First-principles data

SCAN+rVV10 run on Ag3In2GaSe6 (C2), neutral Se vacancy (site 4 of 6), 24-atom cell, from the pure elements (remark: doubtful: it includes the strain energy of another functional's geometry) finished: formation enthalpy = 2.5 eV
DFT-r2SCAN run on Mg4IrPtSi2 (P-6m2), (11-20) slab, 4.2 Å film finished: specific surface energy = 1.3 J/m^2
DFT-PBEsol run on SrRhGe2Si (I4mm), neutral Sr vacancy, 45-atom cell, from the pure elements finished: formation enthalpy = 3.9 eV
optB86b-vdW run on Co3Ni5Cu2 (P3m1) finished: density of states within about 0.4 eV of the Fermi energy = 1.111 states/eV per atom, spin polarization P close to the Fermi level = -65.05 %, largest single-site spin moment (m_max) = 1.664 μB
DFT-HSE06 run on ScAuAl (P-62c), Pd incorporated on the Au sublattice (next to 6 Al and 3 Sc), 1 in 12 (remark: doubtful: the cells may differ in a second way, such as a distortion that only some of them made, so their differences needn't come from the stated change) finished: density of states within about 0.4 eV of the Fermi energy = 0.214 states/eV per atom
PBEsol+DMFT run on CoPd2Al3 (P4/mmm), (101) surface, 11.1 Å film finished: computed VBM–CBM gap = 0.0 eV
DFT-PBEsol run on Co3Pt4Ni (I4/mmm), (100) slab, 9.4 Å film finished: vacuum work function = 5.3 eV
PET-MAD-S 1.6 (machine-learned potential) run on Ti2Pt3 (Cmcm), (001) surface, 6.9 Å film finished: specific surface energy = 1.6 J/m^2
MS-PBEl run on Ba2CuO3 (Immm), (100) slab, 5.6 Å film finished: computed VBM–CBM gap = 0.0 eV
optB86b-vdW run on TaNbAs2 (Imm2), neutral Nb vacancy, under -2.4% of biaxial strain in the (001) plane ({001} on the underlying tetragonal axes), 36-atom cell (remark: doubtful) finished: cell spin magnetic moment = 0.247 μB, largest single-site spin moment (m_max) = 0.019 μB
DFT-HSE06 run on GaAl2N3 (C2/m), (100) surface, 18.5 Å film finished: specific surface energy = 1.2 J/m^2
DFT-r2SCAN run on Sc6RhTe2 (P31m), neutral Rh-on-Sc antisite defect (14-fold site), 27-atom cell finished: density of states within about 0.4 eV of the Fermi energy = 0.841 states/eV per atom
BEEF-vdW run on Hf3CoGa3 (C2/m), (001) surface, 12.4 Å film finished: density of states within about 0.2 eV of the Fermi energy = 0.835 states/eV per atom
DFT (LDA) run on Cu3In2 (P-3m1), (0001) slab, 5.4 Å film (remark: doubtful: it includes the strain energy of another functional's geometry) finished: specific surface energy = 1.0 J/m^2
PBEsol+DMFT run on Co21Ga2B6 (Fm-3m) finished: maximum long-time d-shell magnetic moment in the paramagnetic phase = 0.648 μB, maximum equal-time d-shell moment = 1.617 μB
DFT (LDA) run on CsK2At3 (P-3m1), (10-10) slab, 13.5 Å film finished: electron affinity (EA) = 2.6 eV
vdW-DF2 run on CaMg3B16 (Pm) finished: E_form = -0.2 eV per atom
DFT-r2SCAN run on Sc2Co3Al (R-3m), neutral Co-on-Al antisite defect, 24-atom cell, from the pure elements (remark: doubtful: the cells may be in different spin or electronic states, so their differences needn't come from the stated change) finished: formation enthalpy = -1.0 eV
WC run on LuFe4Ge2 (P42/mnm), (100) surface, 10.5 Å film finished: vacuum work function = 4.4 eV
PET-OMat-S (machine-learned potential) run on Ag2AuVTe4 (P-42m) finished: V/N = 34 A^3/atom
rVV10 run on TiPt3Ag2 (P2/m) finished: density of states within about 0.4 eV of the Fermi energy = 0.462 states/eV per atom
DFT-r2SCAN run on HfSe (I4_1md), (100) slab, 7.0 Å film finished: vacuum work function = 4.3 eV
r2SCAN+SOC run on Sr2Ca6Ir (Fm-3m) (remark: doubtful) finished: density of states within about 0.2 eV of the Fermi energy = 0.735 states/eV per atom
DFT-r2SCAN run on K2FeGeTe4 (I-42m), Cr incorporated on the Fe sublattice, 1 in 4 (remark: doubtful: the run may have ended in a false, metastable or unconverged electronic or spin state) finished: mean dopant–neighbour distance over the 4 closest atoms = 2.752 Å